Computed values

PBEsol gives rhombohedral bismuth(10-11) (No. 166) (14.8 Å film) (remark: doubtful) a density of states within about 0.2 eV of the Fermi level of 0.178 states/eV per atom. RPBE predicts that TiVO$_4$(010) (No. 65) (6.5 Å film) has a density of states within about 0.2 eV of the Fermi level of 0.171 states/eV per atom, a spin polarisation near the Fermi level of 99.39 % and a largest spin moment on one atom of 0.974 μB. r2SCAN predicts that LaNi$_2$Ge$_2$(100) (No. 139) (6.2 Å film) has a density of states within about 0.2 eV of the Fermi level of 0.555 states/eV per atom. r2SCAN+rVV10 predicts that IrNiGeSi(110) (No. 25) (4.5 Å film) has a density of states within about 0.2 eV of the Fermi level of 0.584 states/eV per atom. PBE predicts that hcp copper(0001) (16.6 Å film) has a density of states within about 0.2 eV of the Fermi level of 0.332 states/eV per atom. LDA predicts that a nanosheet of ZrSeTe (No. 156) (3 layers) has a density of states within about 0.2 eV of the Fermi level of 0.270 states/eV per atom. r2SCAN gives CrNbC$_2$(11-20) (No. 187) (8.7 Å film) (remark: doubtful) a density of states within about 0.2 eV of the Fermi level of 0.637 states/eV per atom. PBE gives CaZn$_2$Si$_2$(100) (No. 44) (6.1 Å film) a density of states within about 0.2 eV of the Fermi level of 0.380 states/eV per atom. r2SCAN gives RuNiAl$_3$(100) (No. 107) (6.1 Å film) a density of states within about 0.2 eV of the Fermi level of 0.459 states/eV per atom. LDA predicts that WC-type molybdenum mononitride(11-20) (No. 187) (4.3 Å film) has a density of states within about 0.2 eV of the Fermi level of 0.781 states/eV per atom. r2SCAN gives ThRhAl(10-10) (No. 189) (18.4 Å film) a density of states within about 0.2 eV of the Fermi level of 0.641 states/eV per atom. PBEsol gives the (001) surface of Ta (Pm-3n) (8.5 Å film) a density of states within about 0.2 eV of the Fermi level of 1.466 states/eV per atom. RPBE gives RhCo(11-20) (No. 187) (8.0 Å film) a density of states within about 0.2 eV of the Fermi level of 1.337 states/eV per atom, a spin polarisation near the Fermi level of -32.24 % and a largest spin moment on one atom of 2.077 μB. PW91 gives phi-AgIn$_2$(101) (8.9 Å film) (remark: doubtful) a density of states within about 0.2 eV of the Fermi level of 0.347 states/eV per atom. PBEsol predicts that MgYGa(10-10) (No. 189) (18.5 Å film) has a density of states within about 0.2 eV of the Fermi level of 0.497 states/eV per atom. PBE gives TiHfCN(11-20) (No. 166) (7.8 Å film) a density of states within about 0.2 eV of the Fermi level of 0.317 states/eV per atom. PBE predicts that VW$_3$Si$_8$(010) (No. 71) (3.9 Å film) has a density of states within about 0.2 eV of the Fermi level of 1.083 states/eV per atom. LDA predicts that CoAgAl$_2$ (No. 123) has a density of states within about 0.2 eV of the Fermi level of 0.453 states/eV per atom, a mean Fermi velocity of 5.018 10⁵ m/s, a spin polarisation near the Fermi level of -4.29 % and a largest spin moment on one atom of 0.405 μB. RPBE predicts that CaF2-type cobalt disilicide(111) (15.3 Å film) has a density of states within about 0.2 eV of the Fermi level of 0.466 states/eV per atom. PBEsol predicts that InCu$_3$O$_2$ (No. 166) has a density of states within about 0.2 eV of the Fermi level of 0.078 states/eV per atom. LDA gives TaMo(010) (No. 65) (7.0 Å film) a density of states within about 0.2 eV of the Fermi level of 1.035 states/eV per atom. PBEsol predicts that the (110) surface of Cs (Fm-3m) (13.4 Å film) has a density of states within about 0.2 eV of the Fermi level of 1.183 states/eV per atom. r2SCAN gives 1H-CaAlSi(11-20) (16.8 Å film) a density of states within about 0.2 eV of the Fermi level of 0.343 states/eV per atom. LDA gives CoPtGeSi(001) (No. 4) (11.0 Å film) a density of states within about 0.2 eV of the Fermi level of 0.431 states/eV per atom. PBEsol gives the (100) surface of HfWNi4 (C2/m) (11.7 Å film) a density of states within about 0.2 eV of the Fermi level of 0.694 states/eV per atom. PBEsol predicts that ordered Ta$_{0.5}$Nb$_{0.5}$As$_{0.5}$P$_{0.5}$ (No. 44) has a density of states within about 0.2 eV of the Fermi level of 0.163 states/eV per atom and a mean Fermi velocity of 3.514 10⁵ m/s. PBEsol gives MoSiC$_2$(11-20) (No. 156) (9.3 Å film) a density of states within about 0.2 eV of the Fermi level of 0.391 states/eV per atom. revPBE gives MoGe (No. 191) a density of states within about 0.2 eV of the Fermi level of 0.594 states/eV per atom. LDA predicts that rock-salt indium arsenide(001) (No. 225) (17.3 Å film) has a density of states within about 0.2 eV of the Fermi level of 0.615 states/eV per atom. PBE+D3(BJ) predicts that BaPb$_3$(0001) (No. 166) (22.6 Å film) has a density of states within about 0.2 eV of the Fermi level of 0.473 states/eV per atom. PBE predicts that ordered Ta$_{0.5}$Nb$_{0.5}$N(010) (No. 26) (11.5 Å film) has a density of states within about 0.2 eV of the Fermi level of 0.421 states/eV per atom. LDA gives a (11-20) thin film of ordered Hf$_{0.5}$Zr$_{0.5}$ (about 8 Å thick, with Ga for the outermost Hf) a density of states within about 0.2 eV of the Fermi level of 1.368 states/eV per atom.